compound	space group	system	functional	remark	result
a-InGaO (In:Ga = 3:1)	-	O atom (neighbours Ga at 1.93 Å (which has 6 O), Ga at 1.94 Å (5 O), In at 2.04 Å (5 O)), defect-free, melt-quenched sample 5, broadened by 1 eV, energy scale aligned to the experimental peak of ZnO	LAK with a full core hole on r²SCAN geometries	such values missed their lab check; a learned potential made the glass	onset energy of the oxygen K-edge NEXAFS spectrum at the 0.25 Mb level 531.88 eV; E_centroid (O K-edge XAS, 528–548 eV) 538.70 eV; O K-edge XAS peak position (1st of 2 peaks) 534.5 eV; O K-edge XAS peak position (peak 2 of 2) 539.5 eV
regular In-O bond near the interface of Al2O3 on cation-terminated In0.5Ga0.5As(001)	-	0.5 Å into the amorphous Al2O3 from interface 1, the upper cation-terminated (001) face of In0.5Ga0.5As against Al2O3, total charge 0, reaction: among the atoms of In-O + HF, a step that breaks In-O and F-H and forms O-H	RPBE + transition-state theory with a kT/h prefactor	one path at one site in one model; a more direct path may be much lower; not checked against measurements	zero-point-corrected log10 of the reverse reaction rate in s⁻¹ at 125 °C -0.5; zero-point-corrected log10 of the reverse reaction rate in s⁻¹ at 400 °C 5.2
SiCl2OC(CH3)(CHC(CH3)(O))* → acac* + SiCl2* on Co/Si-terminated CoSi2(110)	-	acac: acetylacetonate	RPBE//rev-vdW-DF2	-	E_a from the adsorbed reactant 0.30 eV
clean (11-20)-oriented GaN surface	-	neutral Y atom on Ga's site, surface cell area 1.14 nm²	r²SCAN+rVV10	this method missed its lab check	surface segregation energy from the fifth atomic layer (negative if favorable) -1.75 eV; segregation energy E(atomic layer 2) − E(atomic layer 5) -0.27 eV; segregation energy E_seg in the third atomic layer relative to the fifth (negative if favourable) -0.15 eV; segregation energy to the fourth atomic layer, referenced to the fifth layer (negative if favorable) 0.05 eV
fluorinated monoclinic HfO2(001) with 7.6 bridging F/nm², after adsorption of 5.7 HF/nm²	-	surface unit cell of 1.05 nm²	HSE06//r²SCAN+rVV10	a rebuilt layer, which a real surface needn't reach; the starting surface has a lower form	vacuum potential energy step change from the unmodified surface, relative to the deep-slab potential -0.11 eV
BN (boron nitride)	F-43m	antisite boron on the nitrogen sublattice (B_{N}), charge -1, spin 1/2, about C3v symmetry, nucleus: N with 4 B at 1.56 Å, 5.18 Å from the atom with the most spin, mean of 3 alike	HSE06	-	isotropic ¹⁴N hfcc 1.09 MHz; ¹⁴N dipolar HFCC A_dip (A∥ = A_iso + 2A_dip) 0.28 MHz; ¹⁴N quadrupole coupling constant e²qQ/h -0.04 MHz; Voronoi spin population of the atom 0.004 electrons; spin-up minus spin-down p occupation in the atom's PAW sphere 0.003 electrons
wurtzite BeO	P63mc	B on Be's site next to B on Be's site, charge -2, C1 symmetry, local vibrational mode: the 2nd highest of 2	HSE06 at r²SCAN's lattice	its lab check passed, but had no case like this	harmonic vibrational wavenumber 1222 cm-1
(0001)-oriented β-Si3N4 with surface concentrations of 6.0 × 10¹⁴ NH2/cm² and 6.0 × 10¹⁴ NH/cm²	-	Cr atom (in C5CrO5; bonded to 5 C, and to N of the surface) of the adsorbed product of the step Cr(CO)6 → Cr(CO)5* + CO, surface coverage 0.67 nm⁻²	PBEsol ΔSCF on r²SCAN+rVV10 geometries	its lab check passed, but had no case like this; its calibration, in a metal, may not carry over; the product may have lower forms; less sure for a transition metal in a compound	binding energy E_b of the chromium 2p3/2 level with respect to the vacuum level of the surface without adsorbates (calibrated to one measured line) 579.01 eV
product adduct in the gas-phase ligand-exchange reaction of RhF6 with SiCl4 to give RhClF5 and SiCl3F	-	2S + 1 = 4	ωB97X-D3(BJ)	-	relative entropy at 298 K and 1 bar (vs. separated reactants) -118.5 J/(mol K); sum of Hirshfeld atomic charges Σq over the fragment from reactant 1 -0.47 e; α minus β electron population on the first reactant's atoms 2.02
MoP	P-6m2	C trapped at a vacancy of P, C next to 6 Mo	r²SCAN	-	partial charge on carbon from Bader analysis -1.22 e; C Bader volume 11.5 Å^3
2H-MoS2	P63/mmc	Cl on S's site next to Nb on Mo's site, 2H polytype, at the measured lattice, charge 0, atom: Cl with 2 Mo at 2.47 Å, 1 Nb at 2.50 Å and 5 S at 3.17 to 3.19 Å, part of the defect	HSE06 ΔSCF on r²SCAN geometries	such values missed their lab check, which had only other elements	Cl 2p XPS chemical shift vs. Cl on the S site (q = +1) -0.52 eV
ZrSiO4 (zirconium silicate)	I41/amd	vacancy–fluorine defect pair (V_{O}–F_{O}), in the most stable geometry along its diffusion pathway	DD-r²SCAN	a rival form or path lies close; not checked against measurements	V_rel (q = +1, E_F = VBM) -2.6 Å^3; defect relaxation volume in charge state +1 at E_F = E_CBM 1.7 Å^3
amorphous Ga-Zn oxide (Ga:Zn = 1:1)	-	O atom (bonded to 3 Zn; to 1 Ga and 2 Zn without the defect; 3.58 Å from the defect) at an O vacancy (charge +2; the missing O was bonded to 2 Ga and 1 Zn; nearest metals Zn at 1.6 Å, Ga at 2.2 Å, Ga at 2.6 Å, Zn at 3.2 Å and Ga at 3.3 Å)	HSE06 on r²SCAN geometries	such values missed their lab check; a learned potential made the glass; includes a lasting rearrangement of the glass	electric quadrupole coupling constant C_Q of the O-17 nucleus 4.98 MHz
Bi at the Σ13 (320)[001] symmetric tilt grain boundary in fcc Cu	-	substituting for Cu 2.7 Å from the boundary plane, one solute atom per 0.69 nm²	r²SCAN	this method missed its lab check	segregation energy relative to a substitutional site in bulk Cu (negative = favorable segregation) -1.17 eV
rutile GeO2	P42/mnm	Cd on Ge's site, charge -1, spin 1/2, about D2h symmetry, nucleus: Cd with 6 O at 2.07 to 2.11 Å, part of the defect and with the most spin	HSE06	-	Voronoi spin population of the atom 0.193 electrons; s-orbital spin population in the atom's PAW sphere -0.019 electrons; spin-up minus spin-down p occupation in the atom's PAW sphere -0.021 electrons; atomic d spin population ρ_d (PAW sphere) 0.220 electrons
4H-SiC	P63mc	interstitial Au, 4H polytype, charge 0, spin 1/2, about C1 symmetry, nucleus: Si with 4 C at 1.81 to 1.90 Å, 2.69 Å from the atom with the most spin	DD-PBE0 on HSE06 geometries	this charge is never the stable one	Voronoi spin population of the atom 0.043 electrons